Crystal  Symmetry  Case  Method  Result
orthorhombic Cl2 O2 S1 (331) surface  Fdd2  -  r²SCAN+rVV10  surface energy 0.1 J/m2
monoclinic C2 Mo2 N4 Nb1 Ta3  Pm  -  r2SCAN  net moment 0.0 μB/atom
tetragonal C1 Si2 Te1  P-421m  -  r2SCAN  volume 20 Å³/atom
orthorhombic B2 Co1 Sc1  Cmcm  -  r2SCAN  bulk modulus 214 GPa
ZnGaON  Pmc21  -  r2SCAN  calculated band gap 1.7 eV
orthorhombic Cd1 Ga1 S1 Sb1  Pmn21  -  r2SCAN  volume 27 Å³/atom
trigonal Cd1 Cu1 S4 Si1 Tl1  P31  -  r2SCAN  volume 22 Å³/atom
Ruddlesden-Popper Ba2SnO4  I4/mmm  -  G0W0 with the Bethe-Salpeter equation (from r²SCAN)  energy of the lowest direct exciton by G0W0 and the Bethe-Salpeter equation 4.89 eV; calculated binding energy of the exciton that the optical gap counts 0.38 eV
monoclinic O5 Pb2 W1  C2/m  -  r²SCAN+U  volume 18 Å³/atom
monoclinic Al1 Br4 Cl2 Sc1  C2  temperature: 300  Boltzmann equation in r²SCAN+rVV10  mean lattice thermal conductivity in r2SCAN with dispersion forces at 300 K 2.07 W/(m K); lattice thermal conductivity in its worst direction at 300 K by the Boltzmann equation in r2SCAN 0.61 W/(m K); ratio of the best direction's lattice thermal conductivity to the worst's at 300 K by the Boltzmann equation in r2SCAN 5.02; mean width of the phonons, as a share of their frequency, at 300 K by the Boltzmann equation in r2SCAN 2.93 %; share of the lattice thermal conductivity that is tunnelling between modes at 300 K by the Boltzmann equation in r2SCAN 6.26 %
Sr7Ru3O13  P4/mmm  -  r2SCAN  shear modulus 76 GPa; Young's modulus 193 GPa
cubic Au1 P1 Ra2  Fm-3m  -  r²SCAN+rVV10  shear modulus 24 GPa; Young's modulus 61 GPa